DFT results

Compound, Space group, System, Theory, Remark, Result
Ca₂NF, "P3̄m1, #164", -, DFT (PBE), doubtful, hole effective mass (harmonic mean over directions) 1.338 m₀
Rb2TaNbO6, Fm-3m, -, MACE-MPA-0 (machine-learned potential), -, average volume per atom 13.7 A^3/atom
WTaAg2, Imm2, at 3 GPa, r2SCAN meta-GGA, -, N(E) within ~0.2 eV of E_F 0.895 states/eV per atom; average Fermi velocity 2.833 10⁵ m/s
CsRbH2, P4/mmm, -, DFT (PBE), -, enthalpy of formation -0.10 eV per atom
ordered Sc₀.₅In₀.₅N, "P4/mmm, #123", -, DFT (PBEsol), -, enthalpy of formation -0.90 eV per atom
ScAlN2, P4/mmm, +2% biaxial strain in the (001) plane, PET-MAD-S 1.6 (machine-learned potential), -, strain energy per atom 10.52 meV per atom; average of the two in-plane principal stresses (tension taken as positive) 8.032 GPa
Hg₂Pb₂SSe₃, "Pm, #6", using the Pb₂Cd₂SSe₃ cell parameters, DFT (PBE), -, average nearest-neighbor distance ⟨d_NN⟩ 2.895 angstrom; average distance from the Hg site to its 6 nearest neighbors 2.888 angstrom
Zr₄CP₄, "I4/mmm, #139", "biaxial ε_∥ = -0.75%, (001) plane", SevenNet-0 (machine-learned potential), -, strain energy per atom 1.043 meV per atom; average of the two in-plane principal stresses (tension taken as positive) -0.921 GPa
Ni₄PtEu₂B₃, "P4/mbm, #127", -, PBE+U, -, largest on-site spin moment 6.680 μB
GePb₅C₅Sn, "Cm, #8", "biaxial ε_∥ = +3%, (001) plane", DFT (PBEsol), -, length of lattice vector a 6.836 angstrom; b 11.82 angstrom; c lattice constant 6.543 angstrom; mass density 8.610 g/cc; average nearest-neighbor distance ⟨d_NN⟩ 2.308 angstrom; smallest first-neighbour distance of germanium 2.587 angstrom
CoPtSi, "Pm, #6", -, MACE-MPA-0 (machine-learned potential), -, minimum optical phonon frequency ω_min at the Γ point (imaginary modes negative) 55.03 cm-1
Al2PAs, Cm, -, HSE06 hybrid DFT, -, computed energy gap 2.17 eV